DFT (PBEsol) predicts that the band of the symmetric Si-Cl stretch of Cl bonded to Si (one mode per cell) at the reacting site after the step O-H* + SiCl4 → O-SiCl3* + HCl on amorphous SiO₂ surface with 4.1 OH groups per nm² (cell area 1.5 nm²) (remark: not checked against measurements; one small patch, and a learned potential made the glass; another conformer than in r2SCAN+rVV10; the product may have lower forms; less sure, as it couples to atoms that were held) has an out-of-plane IR intensity per cell of 32 km/mol.